First-principles data

tetragonal Ga8CuLi7S16 (P-4, No. 81) by r2SCAN+rVV10 => cell volume per atom 19.5 Å3/atom
triclinic V4Ti3RhS14 (P1, No. 1), (001)-oriented surface by RPBE => RPBE adsorption energy of H -0.05 eV
rhombohedral VY3O6 (R-3, No. 148) by r2SCAN+U => free energy of adsorption ΔG_ads of OH -0.11 eV, overpotential for the oxygen evolution reaction (OER) 1.43 V, Gibbs free energy change for converting adsorbed OH to adsorbed O 0.37 eV, unsigned offset of the step free energy ΔG(OH → O) from 1.6 eV 1.23 eV
orthorhombic MoYO3 (Pnma, No. 62) by r2SCAN+U+rVV10 => ρ_calc 6.31 g/cm3, decomposition energy (negative if stable) -34 meV per atom
triclinic Mo3Ca2O8 (P-1, No. 2), (101)-oriented surface by r2SCAN+U+rVV10 => surface energy 1.27 J/m2
CdZn14Al (P-6m2) by r2SCAN+rVV10 => calculated energy gap 0.00 eV
hexagonal Nd2La3Ge3 (P63/mcm, No. 193), (0001)-oriented surface by DFT-r2SCAN => surface energy 0.85 J/m2
tetragonal InBa2As2F (P42/mcm, No. 132) by r2SCAN+rVV10 => ρ_calc 5.38 g/cm3, decomposition energy (negative if stable) 29 meV per atom, cohesive energy E_c 4.19 eV/atom